{"compound": "Ti2NiAl", "space_group": "I4/mmm", "system": "(100) surface, 6.2 Å film", "method": "DFT-r2SCAN", "E_vac − E_F [eV]": 4.17}
{"compound": "CoIr4Ru4", "system": "(100)-cut slab, around 8 Å in thickness, indices relative to the ordered structure's axes, outermost Ir exchanged for Pt", "method": "DFT (LDA)", "remark": "doubtful", "E_vac − E_F [eV]": 4.91}